Computed values

RPBE gives a single Ru adatom on the Co(0001) surface alloy with 25 at.% Mn in the outermost layer (remark: the program warned about an electronic state; functionals disagree on its spin; the added element's arrangement is assumed) a distance to the nearest Mn atom (at the easiest hop's saddle) of 2.28 Å, a height above the clean surface's outermost atom (at the easiest hop's saddle) of 1.43 Å, a Bader charge (at the easiest hop's saddle) of -0.23 e and a magnitude of its Hirshfeld spin moment (at the easiest hop's saddle) of 1.35 μB.
GGA-PBEsol gives a single Mo adatom on Mo(110) with Mn in a quarter of its top layer (remark: the added element's arrangement is assumed) a distance to the nearest Mn atom (at its lowest site) of 2.16 Å, a height above the clean surface's outermost atom (at its lowest site) of 1.52 Å, a Bader charge (at its lowest site) of -0.06 e and a magnitude of its Hirshfeld spin moment (at its lowest site) of 0.01 μB.